Formula & Space group & Case & Theory & Remark & Result \\
\hline
SiO₂ & P3₁21, no. 152 & α-quartz type, relaxed shear deformation along [-12-1-3] on (01-11) & r2SCAN & the indices depend on the axes' setting, which may be turned 180° about c from the usual one & change in volume when sheared to 1.4% strain 0.1 %; change in volume when sheared to 3.5% strain 0.2 %; change in volume when sheared to 7% strain 0.4 %; change in volume when sheared to 10.5% strain 0.5 %; change in volume when sheared to 14% strain 0.3 %; change in volume when sheared to 17.5% strain -0.5 % \\
bare monoclinic-phase HfO₂ (-111) substrate & - & C atom (bonded to 3 H and Si; one of 3 alike) of intact adsorbed SiMe3(NMe2), coverage = 0.76/nm2 & HSE06 ΔSCF on r2SCAN+rVV10 geometries & its lab check passed, but had no case like this & binding energy E_b of the carbon 1s level with respect to the vacuum level of the surface without adsorbates (calibrated to one measured line) 289.95 eV \\